Simulation summary

r2SCAN gives Li2TaO3 (space group Fddd) a mean phonon frequency (Li) of 327 cm-1, a mean phonon frequency (Ta) of 183 cm-1 and a mean phonon frequency (O) of 439 cm-1.
r2SCAN+U gives CuNi₂TeO₆ (space group P1) a mean phonon frequency (Cu) of 187 cm-1, a mean phonon frequency (Ni) of 226 cm-1, a mean phonon frequency (Te) of 251 cm-1 and a mean phonon frequency (O) of 457 cm-1.
r2SCAN+U predicts that MnGaIrO₆ (space group C2/c) has a mean phonon frequency (Mn) of 245 cm-1, a mean phonon frequency (Ga) of 221 cm-1, a mean phonon frequency (Ir) of 204 cm-1 and a mean phonon frequency (O) of 467 cm-1.
r2SCAN predicts that MgIr3Si7 (space group R-3c) has a mean phonon frequency (Mg) of 160 cm-1, a mean phonon frequency (Ir) of 147 cm-1 and a mean phonon frequency (Si) of 310 cm-1.
r2SCAN+rVV10 gives V₂O₅ (space group Pnma) a mean phonon frequency (V) of 367 cm-1 and a mean phonon frequency (O) of 451 cm-1.
r2SCAN predicts that MgBe₂N₂ (space group P-3m1) has a mean phonon frequency (Mg) of 346 cm-1, a mean phonon frequency (Be) of 648 cm-1 and a mean phonon frequency (N) of 585 cm-1.
r2SCAN+U gives CsNiPdF₅ (space group Imma) a mean phonon frequency (Cs) of 61 cm-1, a mean phonon frequency (Ni) of 230 cm-1, a mean phonon frequency (Pd) of 191 cm-1 and a mean phonon frequency (F) of 295 cm-1.
r2SCAN predicts that EuCuP (space group P63/mmc) has a mean phonon frequency (Eu) of 94 cm-1, a mean phonon frequency (Cu) of 150 cm-1 and a mean phonon frequency (P) of 250 cm-1.
r2SCAN gives BaIr₂O₆ (space group R3) a mean phonon frequency of 353 cm-1, a Debye temperature of the mean phonon frequency of 677 K, a widest phonon gap of 29 cm-1, a zero point energy of 65.6 meV/atom and an isochoric specific heat at 298 K of 0.278 J/(g K).
r2SCAN predicts that Ag₂AlBO₄ (space group I-4) has a mean phonon frequency (Ag) of 87 cm-1, a mean phonon frequency (Al) of 467 cm-1, a mean phonon frequency (B) of 777 cm-1 and a mean phonon frequency (O) of 495 cm-1.
r2SCAN predicts that CaHfV₂O₈ (space group I-4m2) has a mean phonon frequency (Ca) of 253 cm-1, a mean phonon frequency (Hf) of 137 cm-1, a mean phonon frequency (V) of 430 cm-1 and a mean phonon frequency (O) of 440 cm-1.
r2SCAN predicts that alpha-P₃N₅ (space group C2/c) has a mean phonon frequency (P) of 593 cm-1 and a mean phonon frequency (N) of 669 cm-1.